PET-OMATPES scaled to r²SCAN, in a cluster expansion on structures that the potential relaxed and DFT didn't run on Sc4Hf4C7 in P2/m, no. 10, pair: Hf Sc (remark: or higher, for two elements that lie mostly apart) finished: onset temperature of the fully disordered phase (DFT-scaled ML-potential cluster expansion) = 4000 K